Ti₂NbWO₈ (space group P2/m, #10); r2SCAN+U; largest atomic magnetic moment: 0.76 μB; μ0M: 0.00 T; energy of the lowest non-ferromagnetic order relative to the ferromagnetic state: -102.7 meV per magnetic atom
Tl₂HgS₄ (space group I4̄2d, #122); r2SCAN+rVV10; crystal density: 6.51 g/cm^3; E_compound − E_competing phases: 72 meV atom⁻¹; cohesive energy (E_coh): 2.73 eV/atom
FePtSb2Te2 (space group P21); DFT (r2SCAN); E_form: -0.24 eV/atom
TiRu2O6 (space group P21/c), double counting: following, bands: r2scan, kelvin: 600; r2SCAN+DMFT at 600 K, paramagnetic, with an assumed rate for phonons; DMFT-calculated specific electrical resistance at 600 K: 201 μΩ·cm